Simulation summary

At the r2SCAN+rVV10 level, an S atom (bonded to H and C, and to 2 Ru of the surface) of intact adsorbed MeSH on clean Ru(0001) surface (adsorbed at an areal density of 0.99/nm²) (remark: at best metastable, as a reacted form is lower) shows a bond length S-H of 1.36 Å, a bond length S-C of 1.82 Å, a bond length S-Ru (to the surface) of 2.31 Å and a height above the adsorbate-free surface's top heavy atom of 1.9 Å.
According to r2SCAN+rVV10, an S atom (bonded to H and C, and to Hf of the surface; donating an H bond to O) of intact adsorbed EtSH on hydroxylated monoclinic HfO2(-111), with 2.3 terminal OH and 2.3 bridging OH per nm² (coverage 0.76 per nm²) has a bond length S-H of 1.38 Å, a bond length S-C of 1.83 Å, a bond length S-Hf (to the surface) of 2.81 Å, a hydrogen-bond length from H to its acceptor (donated to O) of 1.82 Å and a height above the adsorbate-free surface's top heavy atom of 1.0 Å.
At the r2SCAN+rVV10 level, an S atom (bonded to 2 H, and to Co of the surface) of intact adsorbed H2S on clean Si-Co-Si trilayer-terminated CoSi2(111) (adsorbed at an areal density of 0.91/nm²) (remark: at best metastable, as a reacted form is lower) shows a bond length S-H of 1.36 Å, a bond length S-Co (to the surface) of 2.24 Å and a height above the adsorbate-free surface's top heavy atom of 1.9 Å.